Simulation summary

Within LAK on r2SCAN geometries, an In atom (bonded to 5 O at 2.09 to 2.19 Å) in a-InGaZnO₄ at a low density of 5.53 g/cm³ (defect-free, quenched sample 3) (remark: such values missed their lab check, which had only other elements; a learned potential made the glass) is found to have a ¹¹⁵In quadrupolar coupling constant C_Q of -137 MHz.